Calculated properties

hexagonal Ca1 Cd1 O1 S1 (space group P63mc), +0.5% uniaxial strain along [0001] by r2SCAN => electron effective mass 0.29 m_e
orthorhombic B6 N1 P5 (space group Pmm2) by WC => calculated band gap 0.81 eV
cubic Ag3 Bi1 O4 (space group P-43m) by PBEsol => lowest optical phonon at the zone centre (negative if imaginary) -25.98 cm⁻¹
triclinic C14H20MnN2O10 (space group P-1) by PBEsol+SOC => largest spin moment on one atom 4.513 μB, largest orbital moment on one atom, in size 0.000 μB
orthorhombic Au1 Ir1 Zr2 (space group Pmc21) by HSE06 => formation energy -0.83 eV/atom
trigonal Cr3 Hf2 N6 Nb1 (space group P3m1), at 5 GPa by PBEsol => magnetic moment 0.59 μB/atom
trigonal C8 Mo1 Si7 (space group P3m1) by LDA (remark: doubtful: it includes the strain energy of another functional's geometry) => formation energy -0.12 eV/atom
La8P4Se2S (space group C2/m), -1.6% uniaxial strain along [010] by r2SCAN => lattice constant a 12.07 Å, lattice constant b 11.88 Å, lattice constant c 8.548 Å, density 5.452 g/cm³, mean distance to the nearest neighbour 2.956 Å, shortest distance from La to its first shell of neighbours 2.934 Å
MnAg8Cu2 (space group C2/m) by PBEsol => magnetic moment 0.37 μB/atom
tetragonal Au4 Ca1 Pt2 (space group I4/mmm) by PBEsol => calculated band gap 0.00 eV
tetragonal Co1 Ni1 Pt2 (space group P4/mmm) by OFR2 => magnetic moment 0.82 μB/atom
tetragonal Co1 O1 Te1 (space group P4/nmm) by PBEsol => density of states within about 0.4 eV of the Fermi level 0.700 states/eV per atom, highest zone-centre vibration of the computed cell 619.0 cm⁻¹
paratellurite (TeO2) by HSE06+BSE => median energy of the optical transitions 5.866 eV
trigonal Au2 In1 Ni2 Pd1 (space group P3m1) by r2SCAN-L (remark: doubtful: the cells may differ in a second way, such as a distortion that only some of them made, so their differences needn't come from the stated change) => reflectance at 589 nm 58.96 %, refractive index at 589 nm 2.656, extinction coefficient at 589 nm 3.539, refractive index at 193 nm 1.448, extinction coefficient at 193 nm 1.710
triclinic C8H8O2S2 (space group P-1) by r2SCANh => calculated band gap 1.94 eV
rhombohedral Cl6 Mo1 Ni1 (space group R-3) by HSE06 => calculated smallest direct gap 1.382 eV, shear modulus (Hill average) 24.70 GPa, Young's modulus (Hill average) 59.17 GPa, elastic constant C11 56.10 GPa, elastic constant C12 9.67 GPa, elastic constant C13 22.78 GPa